Calculated properties

Compound; Symmetry; Case; Functional; Remark; Result
gas-phase reaction P(OiPr)3 → P(OH)(OiPr)2 + propene; -; -; transition-state theory on ωB97M-V//PBE0-D3(BJ); not checked against measurements; "log10 of the high-pressure rate constant in s⁻¹ (200 °C) -12.6; log10 of the high-pressure rate constant in s⁻¹ (300 °C) -8.0; log10 of the high-pressure rate constant in s⁻¹ (400 °C) -4.7"
2L α-In2Se3 (tetrahedral sides inward, AcBbA/BcCaB → AcBbA/CaAbC sliding); -; biaxial strain of -2%, stacking sequence read from the bottom up, capital letters denote anions; rev-vdW-DF2; "not checked against measurements; a layer's own planes slip at some shifts, so it may keep its form only by symmetry; sensitive to the choice of valence shells; a change to the β form may be easier than sliding"; "sliding barrier 17.91 meV per unit cell; sliding barrier per area 1.308 meV/Å²"
Al0.75Sc0.25N in the flat-layer P6_3/mmc-type hexagonal structure (planarity imposed), 33.3% of cation sites occupied by Ga; -; zero external stress, random alloy modelled by one Al20Ga16Sc12N48 SQS; r²SCAN; not checked against measurements; energy relative to the wurtzite phase 214.0 meV per formula unit
an isolated pair of neutral Sr and Ta atoms; -; lowest electronic state found, relative to the separate atoms; scalar-relativistic r2SCAN; "not checked against measurements; lacks spin-orbit coupling, which matters here"; "interaction energy (1.1 Å apart) 144.0 eV; interaction energy (1.2 Å apart) 93.80 eV; interaction energy (1.3 Å apart) 61.50 eV; interaction energy (1.4 Å apart) 40.62 eV; interaction energy (1.5 Å apart) 26.81 eV; interaction energy (1.6 Å apart) 17.48 eV"
halite-type GaN with antimony replacing 4.17% of the host cations; -; zero external stress, random alloy modelled by one Ga46Sb2N48 SQS; HSE06 on r2SCAN+rVV10 geometries; "this method missed its lab check; an electronic state is unsure; a structure has almost no gap, so the k-mesh may be too coarse"; calculated band gap (counting any defect levels) 0.00 eV
CH4 oxidative addition to [Ru(dmbd)(CO)2] forming [RuH(dmbd)(CH3)(CO)2] in the gas phase; -; dmbd: 2,3-dimethylbutadiene; transition-state theory with Eckart tunneling on PBE0-D3(BJ)//ωB97X-D3(BJ); "the same calculation in ωB97M-V missed its lab check on rates; may be far slower at low pressure"; "log10 of the rate constant in cm³ molecule⁻¹ s⁻¹ (100 °C, high-pressure limit) -22.0; log10 of the rate constant in cm³ molecule⁻¹ s⁻¹ (200 °C, high-pressure limit) -20.1; log10 of the rate constant in cm³ molecule⁻¹ s⁻¹ (300 °C, high-pressure limit) -18.9; log10 of the rate constant in cm³ molecule⁻¹ s⁻¹ (400 °C, high-pressure limit) -18.0"
amorphous oxide of In and Ga in the atomic ratio 2:1; -; "O atom (bonded to 3 In and 1 Ga; 2.71 Å from the defect) at interstitial H (charge -1; as H on metal; nearest metals Ga at 1.5 Å, Ga at 2.6 Å, Ga at 2.9 Å, In at 2.9 Å and In at 3.3 Å)"; r²SCAN; "not checked against measurements; a learned potential made the glass; usually not the lowest form at this charge; includes a lasting rearrangement of the glass; without the cell's charged background, about 0.2 eV higher per unit of positive charge; with the core hole its sign may differ"; "initial-state O 1s binding-energy shift (relative to its element's mean in the defect-free film) 0.32 eV; initial-state O 1s binding-energy shift (relative to the same atom without the defect) 0.04 eV"
hydroxylated m-ZrO2(-111) with 4.5 bridging OH/nm²; -; "reaction O-H* + Hf(NMe2)4 → O-Hf(NMe2)3* + HNMe2 (Hf(NMe2)4 = tetrakis(dimethylamido)hafnium) at a full inhibitor layer of butanethiol (bound by BuSH + OH* → C4H9S* + H2O; 3.0 per nm²), less one molecule per cell,, 1.33 nm² supercell"; ωB97M-V//r2SCAN+rVV10; not checked against measurements; reaction energy (from the separated reactants to the adsorbed products) -1.69 eV
cubic gallium arsenide; F-43m; He interstitial at the (111) ISF, net charge 0 e; PBEsol on rescaled r2SCAN geometries (VASP); not checked against measurements; segregation energy (on the lowest site in the fault, negative if bound) -0.171 eV
(Y,Ga):ZrO2, tetragonal P42/nmc, 6.25% Y plus 6.25% Ga cation-site substitution with compensating vacancies on 3.12% of O sites; -; zero external stress, random alloy modelled by one Zr28Y2Ga2O62 SQS; r²SCAN; the same calculation in r2SCAN+rVV10 missed its lab check; "mean static permittivity (at fixed strain) 32.0; lowest principal static permittivity (at fixed strain) 28.7; middle principal static permittivity (at fixed strain) 30.5; highest principal static permittivity (at fixed strain) 36.9"
aqueous oxidation of the Si-Si bond of SiF-Si across the dimer of a nine-atom cage cut from Si(100) and capped with H (a cluster model of silicon) by HO2⁻; -; 1 M etchant, +3 explicit H2O, multi-step oxidation; ωB97M-V/C-PCM//B3LYP-D4; this method missed its lab check; "Gibbs energy of the reactant complex relative to the separated reactants (25 °C) 24.0 kJ/mol; Gibbs energy of the first transition state relative to the separated reactants (Si-O forms and H transfer, 25 °C) 35.2 kJ/mol; Gibbs energy of the first intermediate relative to the separated reactants (adduct, 25 °C) -28.8 kJ/mol; Gibbs energy of the second transition state relative to the separated reactants (Si-Si breaks, 25 °C) -14.4 kJ/mol; Gibbs energy of the second intermediate relative to the separated reactants (with the bond broken and a new group on the center, 25 °C) -34.2 kJ/mol; Gibbs energy of the third transition state relative to the separated reactants (Si-O forms, O-O breaks and 2 H transfers, 25 °C) 14.0 kJ/mol"
a shorted capacitor of polar (Pca21) ZrO2 (001) between O-ended RuO2(100) electrodes; -; 8 cation planes thick, rutile RuO2 strained to fit the film, abrupt single-domain model, polarization counted from cubic fluorite, polarity named as it started; PBEsol with a finer k-mesh on r2SCAN+rVV10 geometries; "the same calculation in HSE06 missed its lab check; the film's middle turned into the tetragonal phase; an electrode reconstructed; sensitive to spin"; "electron barrier (interface that the polarization points away from) 2.32 eV; electron barrier (interface that the polarization points toward) 2.39 eV; hole barrier (interface that the polarization points away from) 1.74 eV; hole barrier (interface that the polarization points toward) 1.67 eV"
the reaction MoO2(HCl)(NH)Cl* → MoO2(NH)Cl* + HCl* on Mo/N-terminated β-Mo2N(001); -; -; rev-vdW-DF2; "this method puts whole depositions too far uphill; the program warned about an electronic state"; reaction energy (each species adsorbed separately) -0.07 eV
NO adsorbed on the Si-terminated CoSi2(111) surface pre-covered by 2.7 O nm⁻²; -; surface cell area 1.12 nm²; optB88-vdW//rev-vdW-DF2; "the same calculation in rev-vdW-DF2 missed its lab check on clean surfaces; the surface itself rearranges"; "adsorption energy (negative if bound) -2.36 eV; change in adsorption energy from the clean surface (positive if weaker) -0.63 eV"
cubic nickel disilicide; Fm-3m; freestanding 0.93-nm-thick (111)-oriented thin film, slab of 9 atomic planes cleaved to leave Si 0.78 Å above the underlying Ni plane on each face, conduction along [10-1] at 300 K; PBEsol on rescaled r2SCAN geometries; not checked against measurements; "ballistic conductance per width 6.79 G₀/nm; ballistic conductance per cross-sectional area 0.563 ×10¹⁵ S/m²; ratio to the bulk's ballistic conductance per area 0.964; ratio to the bulk's conductivity (at the same constant relaxation time) 0.932"
RuAl; Pm-3m; Cu on Ru's site; r²SCAN; not checked against measurements; "formation energy relative to that of Cu's most stable site (extreme Ru-rich limit, where a native defect costs no energy) 0.00 eV; formation energy relative to that of Cu's most stable site (extreme Al-rich limit, where a native defect costs no energy) 0.00 eV; formation energy relative to that of Cu's most stable site (chemical potentials midway between their two extremes) 0.00 eV"
Zn/O co-substituted wurtzite AlN (4.17% of cation sites Zn, 4.17% of anion sites O); -; zero external stress, random alloy modelled by one Al46Zn2N46O2 SQS; r²SCAN; -; "static permittivity perpendicular to c (at fixed strain) 7.86; static permittivity along c (at fixed strain) 9.22"
a free-standing (110) film of 9 cation layers cut from rock salt (Fm-3m) MgO; -; bare; one-shot HSE06 on r2SCAN+rVV10 orbitals and geometries; not checked against measurements; "surface energy (mean of both faces) 2.41 J/m2; energy relative to the bulk rock salt (Fm-3m) phase 414.6 meV per cation"
a-HfO2 (6.7 OH/nm²); -; "reaction O-H* + Hf(NMe2)4 → O-Hf(NMe2)3* + HNMe2 (Hf(NMe2)4 = tetrakis(dimethylamido)hafnium) at a full inhibitor layer of iodoethane (bound by EtI → C2H5* + I*; 1.7 per nm²), less one molecule per cell,, supercell area 1.19 nm², p_gas = 10 Pa"; transition-state theory on rev-vdW-DF2//r2SCAN+rVV10; "not checked against measurements; one patch of a glass that a learned potential made; other bonds change too; with estimated vibrations"; "Arrhenius activation energy of the reaction from the adsorbed state (250 °C) 0.42 eV; log10 of the rate constant of the reaction from the adsorbed state in s⁻¹ (250 °C) 9.0; log10 of the reverse rate constant in s⁻¹ (250 °C) 5.8; log10 of the reaction probability per collision (250 °C) -3.4"
adsorbate-free Ru (0001) facet; -; adsorbed product of the step NH2* → NH* + H* (earlier: NH2 is adsorbed alone), adsorbed at an areal density of 0.99/nm²; r2SCAN on r2SCAN+rVV10 geometries; the product may have lower forms; work function with the adsorbate 4.75 eV
wurtzite-structure Al0.75Sc0.25N with 16.7% of its cation sites occupied by Gd; -; no applied stress, one SQS realization with cell contents Al28Sc12Gd8N48, uniformly poled (one domain); r²SCAN; not checked against measurements; "piezoelectric constant e33 2.26 C/m²; piezoelectric constant e31 -0.69 C/m²; piezoelectric constant e15 -0.31 C/m²; piezoelectric constant e31,f of a clamped film -2.05 C/m²"
As in place of one Ru atom 2.2 Å below the Ru/Si-terminated CsCl-type RuSi(110) surface; -; -; RPBE on rescaled rev-vdW-DF2 geometries; "the same calculation in rev-vdW-DF2 missed its lab check on pure metals; metastable, as a structure with a displaced host atom lies lower"; "substitution energy (As taken from gaseous AsH3 minus 3/2 H2, Ru returned to solid Ru) 3.26 eV; segregation energy (from the like site 4.2 Å deep, negative if this site is favored) -0.68 eV"
amorphous In-Ga-Zn oxide (In:Ga:Zn = 1:3:2); -; "O atom (neighbours Ga at 1.82 Å (which has 4 O), Zn at 1.96 Å (5 O), Ga at 2.01 Å (5 O), Zn at 2.28 Å (4 O); 3.37 Å from the defect) at interstitial H (charge -1; as H on metal; nearest metals In at 1.8 Å, Zn at 2.2 Å, Zn at 2.9 Å, Zn at 2.9 Å and Ga at 3.1 Å)"; LAK ΔSCF on r2SCAN geometries; "not checked against measurements; a learned potential made the glass; usually not the lowest form at this charge; includes a lasting rearrangement of the glass; without the cell's charged background, about 0.2 eV higher per unit of positive charge"; core-level O 1s binding-energy shift (relative to its element's mean in the defect-free film) 0.31 eV
TiSi; Pnma; free-standing 0.33 nm thick (100) film, 4 atomic layers, both faces Ti-terminated and cut 0.86 Å above the next Si layer, 300 K, current along [001]; PBEsol on rescaled r2SCAN geometries; "not checked against measurements; very sensitive to the Fermi level"; "ballistic conductance per width (Fermi level shifted by -0.2 eV) 3.04 G₀/nm; ballistic conductance per width (Fermi level shifted by -0.1 eV) 1.93 G₀/nm; ballistic conductance per width (Fermi level shifted by +0.1 eV) 1.40 G₀/nm; ballistic conductance per width (Fermi level shifted by +0.2 eV) 3.56 G₀/nm"